Computed values

## neutral Cr atom interacting with a neutral Ni atom in vacuum, lowest electronic state found, classical scattering by the repulsive part of the potential, by centre-of-mass energy
scalar-relativistic CCSD(T) results
remark: not checked against measurements; less sure, as one determinant describes the pair poorly
momentum-transfer cross section (at 100 eV): 3.04 Å²
momentum-transfer cross section (at 300 eV): 1.89 Å²
momentum-transfer cross section (at 1000 eV): 1.02 Å²
momentum-transfer cross section (at 3000 eV): 0.541 Å²

## neutral Mn atom interacting with a neutral Fe atom in vacuum, lowest electronic state found, classical scattering by the repulsive part of the potential, by centre-of-mass energy
scalar-relativistic MP2 results
remark: not checked against measurements; less sure, as one determinant describes the pair poorly; far from CCSD(T), as second order isn't enough
momentum-transfer cross section (at 100 eV): 2.83 Å²
momentum-transfer cross section (at 300 eV): 1.82 Å²
momentum-transfer cross section (at 1000 eV): 1.01 Å²
momentum-transfer cross section (at 3000 eV): 0.531 Å²

## neutral Zn atom interacting with a neutral Pb atom in vacuum, lowest electronic state found, classical scattering by the repulsive part of the potential, by centre-of-mass energy
scalar-relativistic PBE0 results
remark: not checked against measurements
momentum-transfer cross section (at 100 eV): 4.82 Å²
momentum-transfer cross section (at 300 eV): 3.13 Å²
momentum-transfer cross section (at 1000 eV): 1.76 Å²
momentum-transfer cross section (at 3000 eV): 0.973 Å²

## an isolated pair of neutral Kr and La atoms, lowest electronic state found, classical scattering by the repulsive part of the potential, by centre-of-mass energy
scalar-relativistic r²SCAN results
remark: not checked against measurements
momentum-transfer cross section (at 100 eV): 5.83 Å²
momentum-transfer cross section (at 300 eV): 3.50 Å²
momentum-transfer cross section (at 1000 eV): 1.85 Å²
momentum-transfer cross section (at 3000 eV): 0.981 Å²